Simulation summary

## TaRhGa2 in P4/mmm
r2SCAN results
Rh–Ga nearest-neighbor distance: 2.58 Å
Ta–Ga nearest-neighbor distance: 2.82 Å